| compound | symmetry | functional | rigidity modulus [GPa] | E-modulus [GPa] | Poisson's ratio σ | ρ [g/cc] | inverse volume compressibility [GPa] | universal anisotropic index | observed |
|---|---|---|---|---|---|---|---|---|---|
| NaY(PO4)F | C2/m | r²SCAN | 50.9 | 133 | 0.31 | 3.90 | 114 | 1.9 | - |
| C10H15LiO2S | No. 2 | r2SCAN+rVV10 | 3.9 | 10.4 | 0.34 | 1.31 | 10.1 | 8.5 | - |
| Y3NiRh2In3 | P-62m | r²SCAN | 37.1 | 99.2 | 0.34 | 7.84 | 102 | 0.67 | - |
| LaNi3Si2 | P63/mmc | r²SCAN | 44.4 | 120 | 0.35 | 6.67 | 134 | 0.99 | - |
| Sr3Mg4Si4 | No. 71 | r²SCAN | 43.0 | 101 | 0.17 | 3.00 | 50.8 | 0.14 | - |
| Hg2ZnSe3 | No. 9 | r2SCAN+rVV10 | 17.1 | 46.6 | 0.36 | 7.33 | 57.6 | 1.2 | - |
| Y2Pd3CuGe4 | No. 115 | r²SCAN | 31.5 | 87.0 | 0.38 | 7.85 | 121 | 0.53 | - |
| ruthenia | No. 14 | r²SCAN | 128 | 328 | 0.29 | 7.24 | 251 | 0.87 | RuO2 (phase not stated): bulk modulus = 270 GPa (isothermal); RuO2 (tetragonal, P42/mnm): density = 6.97 g/cm³ (relative density) |